Calculated properties

Crystal & Case & Method & Remark & Result \\
\hline
amorphous InGaZnO4 with a low mass density of 5.53 g cm⁻³ & O atom (bonded to 2 In and 1 Zn; 2.84 Å from the defect) at an O vacancy holding two H (charge +2; as one H on metal and a hydroxyl; the missing O was bonded to 1 In, 1 Ga and 1 Zn; nearest metals Zn at 1.9 Å, In at 2.1 Å, Ga at 2.7 Å, Zn at 3.4 Å and Zn at 3.4 Å) & HSE06 on r2SCAN geometries & such values missed their lab check; a learned potential made the glass; the sign means little, as η is near 1 & electric quadrupole coupling constant C_Q of the O-17 nucleus 3.73 MHz \\
amorphous phase of In-Ga-Zn-O with 5:1:3 cation stoichiometry & O atom (bonded to 2 In and 2 Zn; 2.79 Å from the defect) at an O vacancy (charge 0; the missing O was bonded to 4 In; nearest metals In at 1.8 Å, In at 2.2 Å, In at 2.3 Å, In at 2.5 Å and In at 3.7 Å) & DFT-r2SCAN & such values missed their lab check; a learned potential made the glass & electric quadrupole coupling constant C_Q of the O-17 nucleus -3.04 MHz; η (EFG) 0.52 \\
amorphous phase of In-Ga-Zn-O with 2:1:2 cation stoichiometry & O atom (bonded to 1 In and 2 Ga; to 2 In and 2 Ga without the defect; 2.99 Å from the defect) at an O vacancy holding two H (charge +2; as one H on metal and a hydroxyl; the missing O was bonded to 1 In, 1 Ga and 2 Zn; nearest metals Zn at 1.8 Å, Zn at 2.0 Å, Ga at 2.2 Å, In at 2.9 Å and Zn at 3.3 Å) & DFT-r2SCAN & such values missed their lab check; a learned potential made the glass & electric quadrupole coupling constant C_Q of the O-17 nucleus 4.90 MHz; η (EFG) 0.32 \\
amorphous phase of In-Ga-Zn-O with 1:4:1 cation stoichiometry & O atom (bonded to 3 Ga; 3.65 Å from the defect) at interstitial H (charge -1; as a hydroxyl; nearest metals Ga at 2.4 Å, Zn at 2.6 Å, In at 2.8 Å, In at 2.9 Å and Ga at 3.2 Å) & HSE06 on r2SCAN geometries & such values missed their lab check; a learned potential made the glass; metals trap two of the electrons, and in HSE06 such forms are almost never as stable as charge +1 & electric quadrupole coupling constant C_Q of the O-17 nucleus 4.04 MHz \\
amorphous In-Ga-Zn oxide (In:Ga:Zn = 1:3:6) & O atom (bonded to 1 Ga and 4 Zn at 1.84 to 2.49 Å), defect-free, quenched sample 2 & r2SCAN with semicore states & such values missed their lab check; a learned potential made the glass; the sign means little, as η is near 1 & electric quadrupole coupling constant C_Q of the O-17 nucleus 2.67 MHz \\
amorphous Ga-Zn-O with Ga:Zn = 1:2 & O atom (bonded to 2 Ga and 1 Zn; 3.09 Å from the defect) at an O vacancy (charge +2; the missing O was bonded to 1 Ga and 2 Zn; nearest metals Zn at 2.5 Å, Zn at 2.5 Å, Ga at 2.9 Å, Ga at 3.1 Å and Ga at 3.4 Å) & DFT-r2SCAN & such values missed their lab check; a learned potential made the glass; includes a lasting rearrangement of the glass; the sign means little, as η is near 1 & electric quadrupole coupling constant C_Q of the O-17 nucleus -4.37 MHz; η (EFG) 0.92 \\
amorphous In-Ga-Zn oxide (In:Ga:Zn = 1:1:2) & O atom (bonded to 2 In and 2 Zn; 3.58 Å from the defect) at interstitial H (charge -1; as a hydroxyl; nearest metals Zn at 2.6 Å, Zn at 2.6 Å, Ga at 2.6 Å, Ga at 2.6 Å and In at 2.9 Å) & DFT-r2SCAN & such values missed their lab check; a learned potential made the glass; metals trap two of the electrons, and in HSE06 such forms are almost never as stable as charge +1; includes a lasting rearrangement of the glass & electric quadrupole coupling constant C_Q of the O-17 nucleus 4.03 MHz; η (EFG) 0.75 \\
amorphous phase of In-Ga-Zn-O with 1:2:1 cation stoichiometry & O atom (bonded to 2 In and 1 Zn at 1.93 to 2.22 Å), non-defective cell, melt-quench realization 4 & r2SCAN with semicore states & such values missed their lab check; a learned potential made the glass & electric quadrupole coupling constant C_Q of the O-17 nucleus 2.75 MHz \\
amorphous phase of In-Ga-Zn-O with 4:1:1 cation stoichiometry & O atom (bonded to 3 In and 1 Zn; 3.90 Å from the defect) at an O vacancy holding two H (charge 0; as two H on metals; the missing O was bonded to 3 In and 1 Ga; nearest metals In at 2.2 Å, In at 2.2 Å, In at 2.2 Å, Ga at 2.3 Å and In at 3.1 Å) & LAK on r2SCAN geometries & such values missed their lab check; a learned potential made the glass & electric quadrupole coupling constant C_Q of the O-17 nucleus 1.48 MHz \\
amorphous phase of In-Ga-Zn-O with 5:1:6 cation stoichiometry & O atom (bonded to 1 In and 3 Zn; 3.26 Å from the defect) at an O vacancy (charge +2; the missing O was bonded to 2 In and 2 Zn; nearest metals Zn at 2.0 Å, Zn at 2.4 Å, In at 2.4 Å, In at 2.7 Å and Zn at 3.0 Å) & LAK on r2SCAN geometries & such values missed their lab check; a learned potential made the glass & electric quadrupole coupling constant C_Q of the O-17 nucleus -2.63 MHz \\
amorphous phase of In-Ga-Zn-O with 4:2:3 cation stoichiometry & O atom (bonded to 1 Ga and 2 Zn at 1.78 to 1.97 Å), non-defective cell, melt-quench realization 5 & DFT-r2SCAN & such values missed their lab check; a learned potential made the glass; the sign means little, as η is near 1 & electric quadrupole coupling constant C_Q of the O-17 nucleus 3.90 MHz; η (EFG) 0.94 \\
amorphous In-Ga-O with In:Ga = 1:1 & O atom (bonded to 2 In and 1 Ga; 2.82 Å from the defect) at an O vacancy (charge 0; the missing O was bonded to 3 Ga; nearest metals Ga at 1.5 Å, Ga at 1.7 Å, Ga at 2.5 Å, In at 3.0 Å and Ga at 3.3 Å) & HSE06 on r2SCAN geometries & such values missed their lab check; a learned potential made the glass; the sign means little, as η is near 1 & electric quadrupole coupling constant C_Q of the O-17 nucleus -4.81 MHz \\